## WPI in P-6m2, No. 187
LDA results
density of states at the Fermi level: 0.491 states/eV per atom

## AgNa2N in P4/mmm
MS2 results
density of states at the Fermi level: 0.224 states/eV per atom
Fermi-surface average of v_F: 2.237 10⁵ m/s

## CaGa2 in R-3m, No. 166
PBE results
density of states at the Fermi level: 0.654 states/eV per atom

## WC-type NbN in P-6m2, No. 187
PBE results
density of states at the Fermi level: 0.110 states/eV per atom
ΔE (vs. P63/mmc phase): -22.68 meV atom⁻¹

## NiBN2 in P-6m2
LDA results
density of states at the Fermi level: 0.372 states/eV per atom

## Ta2MoLi in Fm-3m, No. 225
PBEsol results
density of states at the Fermi level: 0.825 states/eV per atom
Fermi-surface average of v_F: 4.159 10⁵ m/s

## Sn4CuAu3 in P-3m1, No. 164, ε_biax = +1% in the (0001) plane
PBE results
density of states at the Fermi level: 0.349 states/eV per atom
E(ε) − E(0): 1.668 meV atom⁻¹
mean in-plane stress σ_∥ (positive = tensile): 1.316 GPa

## MoSeTe in P3m1, No. 156, at 2 gigapascals
PBE+D3(BJ) results
density of states at the Fermi level: 0.296 states/eV per atom
Fermi-surface average of v_F: 3.384 10⁵ m/s

## Pd3Cd4 in C2/m, No. 12
PBE results
density of states at the Fermi level: 0.358 states/eV per atom

## ordered ReSe1.5Te0.5, freestanding sheet
WC results
density of states at the Fermi level: 0.276 states/eV per atom

## LuSe in F-43m, No. 216
r²SCAN results
density of states at the Fermi level: 0.468 states/eV per atom
Fermi-surface average of v_F: 6.444 10⁵ m/s

## WTiCN in P-3m1, No. 164, ε_biax = +1.5% in the (0001) plane
PBE results
density of states at the Fermi level: 0.654 states/eV per atom